[rev-vdW-DF2] the reaction Ti(N(CH3)2)3* → Ti(N(CH3)2)2* + N(CH3)2* on Si/Ti-terminated C54-TiSi2(131) (axes a < b < c): titanium-nitrogen distance in the activated complex (bond being broken) = 2.89 Å, modulus of the imaginary harmonic frequency of the transition structure on a rigid slab = 48 cm⁻¹, q_Bader(ads) at the TS = -0.49 e, ΔE_ZPE‡ for the forward reaction = 0.00 eV